Computed values

compound & system & functional & remark & result \\
\hline
amorphous Al$_2$O$_3$ surface bearing 7.2 OH groups per nm² & MoO2Cl2 adsorbed on a full inhibitor layer of hexamethyldisilazane (bound by SiMe3(NHSiMe3) + H* → SiC3H9* + SiC3H11N; 2.7 per nm²), less one molecule per cell,, 1.11 nm² cell & transition-state theory on ωB97M-V//r²SCAN+rVV10 & not checked against measurements; one patch of a glass that a learned potential made; the slab has a lower form; with estimated vibrations & k$_B$ T² d ln k$_{des}$/dT for molecular desorption at 400 °C 1.25 eV; log10 of the molecular desorption rate constant in s⁻¹ at 250 °C 5.7; log10 of the molecular desorption rate constant in s⁻¹ at 400 °C 8.4; log10 of the molecular desorption rate constant in s⁻¹ at 550 °C 10.1 \\
a-Si$_3$N$_4$ with 4.3 NH$_2$/nm² and 4.3 NH/nm² & tricarbonyl(trimethylenemethane)ruthenium adsorbed, 1.16 nm² cell & transition-state theory on optB88-vdW//r²SCAN+rVV10 & not checked against measurements; one patch of a glass that a learned potential made; the slab has a lower form & k$_B$ T² d ln k$_{des}$/dT for molecular desorption at 250 °C 0.66 eV; log10 of the molecular desorption rate constant in s⁻¹ at 150 °C 9.1; log10 of the molecular desorption rate constant in s⁻¹ at 250 °C 10.6; log10 of the molecular desorption rate constant in s⁻¹ at 350 °C 11.7; log10 of the molecular desorption rate constant in s⁻¹ at 450 °C 12.4 \\
bare Ru(0001) & dicarbonyl(cyclopentadienyl)(ethyl)ruthenium adsorbed on a full inhibitor layer of acetylacetone (enol) (bound by Hacac → C5H7O2* + ½ H2; 2.5 per nm²), less one molecule per cell,, 1.57 nm² cell & transition-state theory on r²SCAN+rVV10 & not checked against measurements; it binds more strongly between the inhibitors; rates may be too high at low temperature; with estimated vibrations & k$_B$ T² d ln k$_{des}$/dT for molecular desorption at 250 °C 0.81 eV; log10 of the attempt frequency for molecular desorption in s⁻¹ at 250 °C 17.9; log10 of the molecular desorption rate constant in s⁻¹ at 150 °C 8.3; log10 of the molecular desorption rate constant in s⁻¹ at 250 °C 10.2; log10 of the molecular desorption rate constant in s⁻¹ at 350 °C 11.4 \\
α-cristobalite SiO$_2$(101) with a surface NH$_2$ density of 4.9 nm⁻² & HfCl4 adsorbed, 1.63 nm² cell & transition-state theory on rev-vdW-DF2//r²SCAN+rVV10 & not checked against measurements; the slab has a lower form; the surface is metastable, as it has a lower form & k$_B$ T² d ln k$_{des}$/dT for molecular desorption at 250 °C 1.31 eV; log10 of the molecular desorption rate constant in s⁻¹ at 150 °C 1.9; log10 of the molecular desorption rate constant in s⁻¹ at 250 °C 5.0; log10 of the molecular desorption rate constant in s⁻¹ at 350 °C 7.0; log10 of the molecular desorption rate constant in s⁻¹ at 450 °C 8.4 \\
amorphous HfO$_2$ surface bearing 6.7 OH groups per nm² & tetrakis(dimethylamido)hafnium adsorbed on a full inhibitor layer of (dimethylamino)trimethylsilane (bound by SiMe3(NMe2) + H* → SiC3H9* + C2H7N; 2.5 per nm²), 1.19 nm² cell & transition-state theory on HSE06-D3(BJ)//r²SCAN+rVV10 & not checked against measurements; one patch of a glass that a learned potential made; with estimated vibrations & k$_B$ T² d ln k$_{des}$/dT for molecular desorption at 250 °C 0.95 eV; log10 of the molecular desorption rate constant in s⁻¹ at 150 °C 7.8; log10 of the molecular desorption rate constant in s⁻¹ at 250 °C 10.0; log10 of the molecular desorption rate constant in s⁻¹ at 350 °C 11.4 \\
bare W(110) & MoCl5 adsorbed on a full inhibitor layer of tris(dimethylamino)(methyl)silane (bound by SiMe(NMe2)3 → SiC5H15N2* + C2H6N*; 1.3 per nm²), less one molecule per cell,, 1.48 nm² cell & transition-state theory on rev-vdW-DF2//r²SCAN+rVV10 & not checked against measurements; with estimated vibrations & k$_B$ T² d ln k$_{des}$/dT for molecular desorption at 400 °C 6.31 eV; log10 of the molecular desorption rate constant in s⁻¹ at 250 °C -42.1; log10 of the molecular desorption rate constant in s⁻¹ at 400 °C -28.6; log10 of the molecular desorption rate constant in s⁻¹ at 550 °C -20.0 \\
clean TiN (100) facet & acetylacetone (enol) adsorbed, 1.16 nm² cell & transition-state theory on r²SCAN+rVV10 & not checked against measurements & k$_B$ T² d ln k$_{des}$/dT for molecular desorption at 250 °C 2.12 eV; log10 of the attempt frequency for molecular desorption in s⁻¹ at 250 °C 19.9; log10 of the molecular desorption rate constant in s⁻¹ at 150 °C -5.4; log10 of the molecular desorption rate constant in s⁻¹ at 250 °C -0.6; log10 of the molecular desorption rate constant in s⁻¹ at 350 °C 2.7; log10 of the molecular desorption rate constant in s⁻¹ at 450 °C 5.0 \\